First-principles data

Formula  Symmetry  System  Functional  Remark  Formation energy with the Fermi level at midgap [eV]
In2AsP  P-4m2  P on In's site, in the growth that favours it most  r²SCAN+rVV10 with HSE06 band edges  -  1.42
Bi2Ti4O11  C2/c  Ti vacancy, site 8f at 0.15 0.26 0.02, in the growth that favours it most  r²SCAN with HSE06 band edges  further charges may be stable  2.85
Lu₂Ti₄O₁₁  C2/c  lutetium monovacancy, at the allowed chemical potentials that minimize its formation energy  r²SCAN with HSE06 band edges  further charges may be stable  3.50
Ag₂GeO₃ (silver metagermanate)  P2₁2₁2₁  hydrogen interstitial, Δμ from equilibrium with the host's decomposition products  r²SCAN with HSE06 band edges  -  0.65
GaAl₂P₃  Cc  aluminum-site magnesium, 4a position (0.5, 0.08, 0.5), optimal growth conditions for forming this defect  r²SCAN with HSE06 band edges  -  0.70
orthorhombic antimony selenide  -  antimony-site magnesium, Wyckoff 4c, x = 0.03, y = 0.25, z = 0.17, in the chemical potential limit that most favors the defect  r²SCAN+rVV10 with HSE06 band edges  -  0.42
NdEr₃S₆  P2₁/m  sulfur-site fluorine, 2e position (0.48, 0.25, 0.11), grown under conditions most conducive to this defect  r²SCAN with HSE06 band edges  further charges may be stable  -0.37
anti-CdCl2-type cesium oxide  -  cesium monovacancy, at the allowed chemical potentials that minimize its formation energy  r²SCAN+rVV10 with HSE06 band edges  -  1.01